Calculated properties

compound	space group	system	theory	remark	E_form [eV]
In₃Na	Pm3̄m	neutral oxygen in an interstitial position, In-rich case, periodic cell with 32 atoms	r2SCAN+D3(BJ)-ATM	-	-2.3
SnPb₅Se₃Te₃	Cm	neutral tin antisite on the tellurium site (site 1 of 3), 36-atom cell, μ_i = μ_i(pure element)	N12	doubtful: it includes the strain energy of another functional's geometry	1.9
Pd₂PtRu₃Si₃	Pm	neutral ruthenium antisite on the silicon site (site 3 of 3), 36-atom cell, μ_i = μ_i(pure element)	r2SCAN+SOC	doubtful: it includes the strain energy of another functional's geometry	3.1
In2GaP2As	Cm	neutral P-on-As antisite, 36-atom cell, from the pure elements	r2SCAN+D3(BJ)-ATM	-	0.0
PtMo₂Nb	P4₂/mmc	neutral molybdenum antisite on the platinum site, 32-atom cell, μ_i = μ_i(pure element)	GGA-PBEsol	-	0.8
ordered Sn₀.₆Si₀.₄	Cm	neutral tin vacancy (site 5 of 6), Si-rich case, periodic cell with 30 atoms	HSE	doubtful: it includes the strain energy of another functional's geometry	1.8
InZrY₂O	P4/mmm	neutral zirconium antisite on the yttrium site, 30-atom cell, μ_i = μ_i(pure element)	r²SCAN	-	0.5
NbHfCN	P3m1	neutral carbon vacancy (next to 6 Nb), 32-atom cell, μ_i = μ_i(pure element)	GGA-PBEsol	-	1.0
NbLiTe₂	P6₃/mmc	neutral tellurium antisite on the lithium site, 32-atom cell, μ_i = μ_i(pure element)	r²SCAN	doubtful: it includes the strain energy of another functional's geometry	5.3
PbGe3	P-4m2	neutral Ge-on-Pb antisite, 32-atom cell, Ge-rich	GGA-PBEsol	-	0.2
Bi2MnNiO6	P21/c	neutral F interstitial, 40-atom cell, from the pure elements	HSE	doubtful: it includes the strain energy of another functional's geometry	1.2
AlCu₅Ti₆	P4mm	neutral copper vacancy (site 1 of 5), 48-atom cell, μ_i = μ_i(pure element)	DFT-LDA	doubtful: it includes the strain energy of another functional's geometry	1.5
Ge₂PtS₂Te₂	-	neutral germanium antisite on the platinum site in a sheet, 35-atom cell, μ_i = μ_i(pure element)	r2SCAN+D3(BJ)-ATM	doubtful: it includes the strain energy of another functional's geometry	2.1
InZn₃Hf₂	Fmmm	neutral zinc vacancy (next to 6 Hf, 1 In and 4 Zn), 36-atom cell, μ_i = μ_i(pure element)	GGA-PBEsol	-	1.9
Sn3GeO8	Pmmm	neutral O vacancy (site 4 of 4), 24-atom cell, from the pure elements	GGA-PBEsol	-	4.1
ZrPbSc₂O₆	Pmn2₁	neutral lead vacancy, 40-atom cell, μ_i = μ_i(pure element)	SevenNet-l3i5 (machine-learned potential)	-	2.2